Simulation summary

When Ta_Si in beta-Si₃N₄ is calculated with DFT-HSE06, the r_min(Ta–N), charge state q = -3 is 1.79 Å and the Ta off-site displacement, q = -3 is 0.80 Å.